When a N-on-P substitution neighboring a S-on-P substitution in zinc blende InP (F-43m, #216) (charge +1, Cs symmetry) is calculated with HSE06 at r2SCAN's lattice, the mean N–In distance over 4 neighbors of the defect N atom in a 64-site cell with one k-point is 2.255 Å.